DFT results

| Formula | Symmetry | Theory | Remark | Result |
|---|---|---|---|---|
| Ti5Pt3 | P-4m2 | DFT (PBEsol) | - | average volume per atom 15.2 Å³/atom |
| Ta1 Ti2 W3 | P4/mmm, No. 123 | DFT (PBEsol) | - | elastic stiffness constant C33 297.6 GPa; elastic stiffness constant C44 57.75 GPa; free-carrier plasma energy averaged over all directions 7.622 eV; ωp (basal plane) 7.836 eV; free-carrier plasma energy in the c direction 7.174 eV; ⟨ρλ⟩ (orientational average) 4.777 10⁻¹⁶ Ω m² |
| Ag4Al | Cmmm | DFT (PBEsol) | - | bulk modulus K 96 GPa |
| Ag1 Ga2 Mo1 | P4/mmm, No. 123 | DFT (PBEsol) | doubtful | ⟨vF⟩ 4.273 10⁵ m/s |